Simulation summary

* Ba2Pt4InSn [P-3m1], (10-10) surface, 4.0 Å film: DFT (PBEsol) E$_{vac}$ − E$_{F}$ 2.6 eV
* Hf$_{2}$MoPtSi$_{2}$ (hafnium molybdenum platinum silicide) [Pmn2$_{1}$, No. 31], (110) facet, 9.7 Å thick: DFT (r2SCAN) E$_{vac}$ − E$_{F}$ 4.2 eV
* Hf$_{2}$TiGe$_{2}$ (hafnium titanium germanide) [P4/mbm, No. 127], (101) facet, 9.8 Å thick: r2SCAN+SOC E$_{vac}$ − E$_{F}$ 3.8 eV
* Ba3Sr, (001) film, about 14 Å thick ({110} on the underlying cubic axes), with Hg for the outermost Ba: PBEsol+D3 E$_{vac}$ − E$_{F}$ 2.8 eV
* Ba$_{2}$IrAuGe (barium iridium gold germanide) [P4/nmm, No. 129], (110) facet, 8.7 Å thick: DFT-LDA E$_{vac}$ − E$_{F}$ 2.2 eV
* NbMoN (niobium molybdenum nitride) [P4/nmm, No. 129], (100) facet, 6.1 Å thick: DFT (r2SCAN) E$_{vac}$ − E$_{F}$ 3.6 eV
* intermetallic Ta$_{4}$FeZn [P4/mcc, No. 124], (101) facet, 5.8 Å thick: HSE12 E$_{vac}$ − E$_{F}$ 4.4 eV
* intermetallic MgCu$_{3}$Ga$_{2}$ [P6$_{3}$/mmc, No. 194], (10$\bar{1}$0) facet, 10.8 Å thick: r2SCAN+rVV10 E$_{vac}$ − E$_{F}$ 4.7 eV